[optB86b-vdW] BaSnO3 in Imma, Na substituting for Ba, 1 in 6 (remark: doubtful: it includes the strain energy of another functional's geometry): substitutional energy = 5.14 eV
[DFT-PBEsol] Ga4Zn3Ba in P4/mmm, tetragonal, Pb replacing Ga, 1/16 substitution: substitutional energy = 0.39 eV